Simulation summary

LuPb₂(100) surface (I4/mmm, tetragonal), 9.6 Å thick film / HSE06 hybrid DFT / density of states within about 0.2 eV of the Fermi level 0.706 states/eV per atom
Ti4C2SSe (P-6m2), (11-20) surface, 8.0 Å film / BEEF-vdW / density of states within about 0.2 eV of the Fermi level 0.574 states/eV per atom
BaSc₂As₂(101) surface (I4/mmm, tetragonal), 12.5 Å thick film / r2SCAN meta-GGA / density of states within about 0.2 eV of the Fermi level 1.030 states/eV per atom
InPd4Sb3 (Imm2), (100) surface, 8.1 Å film / HSE06 hybrid DFT / density of states within about 0.2 eV of the Fermi level 0.489 states/eV per atom
TiBi (P4/nmm, tetragonal) / r2SCAN+D3(BJ) / density of states within about 0.2 eV of the Fermi level 0.697 states/eV per atom / mean Fermi velocity 4.573 10⁵ m/s
RhZn, film with its surfaces parallel to the (110) planes, approx. thickness 10 Å, Au instead of the outermost Rh / DFT (PBEsol) (remark: doubtful) / density of states within about 0.2 eV of the Fermi level 0.432 states/eV per atom
La₃Co₂Ge₄(010) surface (C2/m, monoclinic), 4.2 Å thick film / HISS / density of states within about 0.2 eV of the Fermi level 0.448 states/eV per atom
Hf₅Fe₄Zn(101) surface (P4/mmm, tetragonal), 12.2 Å thick film / vdW-DF3-opt1 / density of states within about 0.2 eV of the Fermi level 0.824 states/eV per atom
Mg₄Rh₃Cu(100) surface (I4/mmm, tetragonal), 8.7 Å thick film / r2SCAN meta-GGA / density of states within about 0.2 eV of the Fermi level 0.376 states/eV per atom
Ti₆Sn₂O(0001) surface (P3̄m1, trigonal), 9.4 Å thick film / DFT (PBEsol) / density of states within about 0.2 eV of the Fermi level 1.328 states/eV per atom
IrPd₂Zn₅(100) surface (I4/mmm, tetragonal), 7.8 Å thick film / r2SCAN+D3(BJ) (remark: doubtful) / density of states within about 0.2 eV of the Fermi level 0.416 states/eV per atom
Ca₃Sn(101̄0) surface (P6₃/mmc, hexagonal), 12.3 Å thick film / DFT (PBEsol) / density of states within about 0.2 eV of the Fermi level 0.540 states/eV per atom
Mg4TiPt5 (P4/mmm) / HSE06 hybrid DFT / density of states within about 0.2 eV of the Fermi level 0.344 states/eV per atom
Hf₄SiP(101) surface (P4/mcc, tetragonal), 4.0 Å thick film / BLYP / density of states within about 0.2 eV of the Fermi level 0.823 states/eV per atom
Ta₅Nb₄Ru(101) surface (P4/mmm, tetragonal), 9.5 Å thick film / MS0 / density of states within about 0.2 eV of the Fermi level 0.969 states/eV per atom
CaRuGa₂(001) surface (Pnma, orthorhombic), 8.8 Å thick film / DFT (PBEsol) / density of states within about 0.2 eV of the Fermi level 0.611 states/eV per atom